{"compound": "BaZr(BO3)2", "space_group": "R-3c", "system": "(10-14) surface", "method": "DFT (r2SCAN)", "surface energy [J/m2]": 0.72}
{"compound": "(210) PrFe4B4 surface", "space_group": "P42/n, tetragonal", "method": "DFT (r2SCAN)", "surface energy [J/m2]": 2.11}
{"compound": "(20-21) NdMgGa surface", "space_group": "P-62m, hexagonal", "method": "DFT (r2SCAN)", "surface energy [J/m2]": 1.16}
{"compound": "(100) Tl3NbSe4 surface", "space_group": "I-43m, cubic", "method": "r2SCAN+rVV10", "surface energy [J/m2]": 0.30}
{"compound": "(100) tetragonal double perovskite Sr2GaSbO6 surface", "method": "DFT (r2SCAN)", "surface energy [J/m2]": 1.39}
{"compound": "(010) YSn2 surface", "space_group": "Cmcm, orthorhombic", "method": "DFT (r2SCAN)", "surface energy [J/m2]": 0.95}
{"compound": "(110) orthorhombic nickel orthoarsenate surface", "method": "r2SCAN+U+rVV10", "surface energy [J/m2]": 1.46}
{"compound": "(0001) Hf2InN surface", "space_group": "P63/mmc, hexagonal", "method": "DFT (r2SCAN)", "surface energy [J/m2]": 1.86}